## monoclinic HfO2 in P21/c, Ba on Hf's site next to F on O's site, charge 0, spin 1/2, on the O site with 3 Hf at a mean 2.08 Å, about C1 symmetry, nucleus: O with 1 O at 2.04 Å and 4 Hf at 2.13 to 2.76 Å, with the most spin
HSE06 results
remark: this charge is never the stable one
¹⁷O HFC principal value A_ii (lowest in magnitude): 1.58 MHz
principal component of A(¹⁷O) with the second-largest magnitude: 3.21 MHz
¹⁷O HFC principal value A_ii (greatest in magnitude): -257 MHz
core correction A_1c to the ¹⁷O Fermi-contact hyperfine coupling: 74.4 MHz

## HfZrO₄ (HZO) in Pc, Co replacing Hf, polar orthorhombic phase, Hf and Zr in alternate (001) planes, charge -2, spin 3/2, about C1 symmetry, nucleus: O with 1 Zr at 2.05 Å, 1 Hf at 2.07 Å and 1 Co at 2.08 Å, 2.08 Å from the atom with the most spin
HSE06 results
¹⁷O HFC principal value A_ii (lowest in magnitude): -9.36 MHz
principal component of A(¹⁷O) with the second-largest magnitude: -9.92 MHz
¹⁷O HFC principal value A_ii (greatest in magnitude): -16.1 MHz
core correction A_1c to the ¹⁷O Fermi-contact hyperfine coupling: 1.21 MHz

## α-aluminum oxide, Hf-N pair (Hf_Al–N_O), charge +1, spin 1/2, about C1 symmetry, nucleus: O with 4 Al at 1.85 to 2.02 Å, 2.62 Å from the atom with the most spin
HSE06 results
¹⁷O HFC principal value A_ii (lowest in magnitude): -7.49 MHz
principal component of A(¹⁷O) with the second-largest magnitude: -7.52 MHz
¹⁷O HFC principal value A_ii (greatest in magnitude): -31.2 MHz
core correction A_1c to the ¹⁷O Fermi-contact hyperfine coupling: 6.17 MHz

## MgO in Fm-3m, vanadium (V, which isn't a vacancy) on Mg's site, charge +2, spin 1/2, about D4h symmetry, nucleus: O with 1 V at 1.90 Å and 5 Mg at 2.16 to 2.37 Å, 1.9 Å from the atom with the most spin, mean of 2 alike
HSE06 results
¹⁷O HFC principal value A_ii (lowest in magnitude): 2.28 MHz
principal component of A(¹⁷O) with the second-largest magnitude: 2.91 MHz
¹⁷O HFC principal value A_ii (greatest in magnitude): 2.91 MHz
core correction A_1c to the ¹⁷O Fermi-contact hyperfine coupling: -3.93 MHz